DFT results

With HSE06@PBE, we obtain for a 2D sheet of WSSe (P-3m1, #164) (4-layer-thick film) an ionization potential (IP) of 5.36 eV.

With LAK, we obtain for Ca8P2SbAsI4 (P-1, #2) (remark: doubtful: it includes the strain energy of another functional's geometry) a ΔEf of -1.56 eV/atom.